{"compound": "CaMgAu2Si2", "space_group": "P-3m1", "method": "PET-OMat-S (machine-learned potential)", "elastic constant C44 [GPa]": 23.69, "Poisson's ratio (Hill average)": 0.312, "longitudinal speed of sound in a polycrystal [km/s]": 3.918, "transverse speed of sound in a polycrystal [km/s]": 2.047, "elastic Debye temperature [K]": 253.7}
{"compound": "WMo", "space_group": "Cmm2", "method": "r²SCAN", "density of states within about 0.2 eV of the Fermi level [states/eV per atom]": 0.504}
{"compound": "IrAgCu2Al4", "space_group": "P3m1", "system": "[0001] axis strained uniaxially by +0.8%", "method": "optB88-vdW", "calculated band gap [eV]": 0.00}
{"compound": "HSbSe2", "space_group": "C2/m", "method": "LDA", "calculated band gap [eV]": 0.42}
{"compound": "fcc Ar", "space_group": "Fm-3m", "lab value": "bulk modulus = 2.7 GPa (fcc)", "method": "r2SCAN+D3(BJ)", "bulk modulus [GPa]": 3}
{"compound": "V2Se3", "space_group": "C2/m", "system": "-1.6% uniaxial strain along [010]", "method": "r2SCAN+D3(BJ)", "lattice constant a [Å]": 13.06, "lattice constant b [Å]": 3.145, "lattice constant c [Å]": 11.40, "density [g/cm³]": 5.868, "mean distance to the nearest neighbour [Å]": 2.454, "shortest distance from Se to its first shell of neighbours [Å]": 2.417}
{"compound": "HfAuCuIn", "space_group": "F-43m", "method": "PBEsol+SOC", "remark": "doubtful", "mean Fermi velocity [10⁵ m/s]": 6.797}
{"compound": "Nb2Re2S7Te", "space_group": "Pm", "system": "under uniaxial strain of +1.5% in the [010] direction, other dimensions fixed", "method": "r2SCAN+rVV10", "calculated band gap [eV]": 0.50}